formula	space group	system	method	remark	E_surf [J/m2]
yttrium iridium oxide (YIr2O6)	P-31m, No. 162	(11-20) face, film 10.4 angstroms in thickness	MS-B86bl	not the ground state; doubtful: it includes the strain energy of another functional's geometry	1.21